First-principles data

Ti3TlNi4O12 (No. 148); PBE+U; net magnetic moment μ: 0.3 μB per atom
Hf2Mn3Al (P63/mmc); PBE; net magnetic moment μ: 0.0 μB per atom
NiGeSe2 (No. 99), at the lattice parameters of PbGeSe2; r2SCAN+rVV10; net magnetic moment μ: 0.3 μB per atom
YVO3 (No. 74); PBEsol; net magnetic moment μ: 0.4 μB per atom
Hf2VTiO8 (C222); HSE06; net magnetic moment μ: 0.1 μB per atom
VSnS2Se2 (No. 156), under biaxial strain of +1.6% in the (0001) plane, other dimensions fixed; r2SCAN+D3(BJ); net magnetic moment μ: 0.2 μB per atom
CoTiO2Br2, two-dimensional structure; PBEsol; net magnetic moment μ: 0.5 μB per atom
Ca2TiVO6 (P4/mmm), at 6 GPa; LDA (remark: doubtful); net magnetic moment μ: 0.0 μB per atom
Mn4Pt2C (No. 227); PBE; net magnetic moment μ: 1.9 μB per atom
Ta4MnS8 (No. 194), sheared by +1.5% between the [1-100] and [11-20] axes; PBEsol (remark: not the ground state); net magnetic moment μ: 0.3 μB per atom
MnS (manganese monosulfide) (No. 36), at the lattice parameters of MnSe; PBEsol; net magnetic moment μ: 0.0 μB per atom
LiMnAs (P4/nmm), +1% biaxial strain in the (001) plane; LDA; net magnetic moment μ: 0.0 μB per atom